Computed values

Compound & Space group & Case & Method & CBM depth below vacuum [eV] \\
\hline
LuBiO3 & Pnma & (100) surface, 6.1 Å film & HISS+SOC & 2.71 \\
SrP$_{2}$ (001) surface & P2$_{1}$/c, No. 14 & 5.9 Å thick layer & sX-LDA & 3.30 \\